compound & case & functional & remark & initial-state O 1s core-level binding energy shift relative to the O average in the defect-free film [eV] & O 1s binding energy shift in the initial-state approximation, relative to the same atom without the defect [eV] \\
\hline
low-density a-InGaZnO$_4$ model with ρ = 5.53 g·cm⁻³ & O atom (bonded to 1 In, 1 Ga and 1 Zn; 3.36 Å from the defect) at an O vacancy holding one H (charge +1; as H on metal; the missing O was bonded to 3 Ga and 1 Zn; nearest metals Ga at 2.1 Å, Zn at 2.2 Å, Ga at 2.4 Å, Ga at 2.5 Å and Ga at 3.1 Å) & r2SCAN & not checked against measurements; a learned potential made the glass; the structure isn't a minimum in HSE06; without the cell's charged background, about 0.2 eV higher per unit of positive charge; with the core hole its sign may differ & 0.19 & 0.43 \\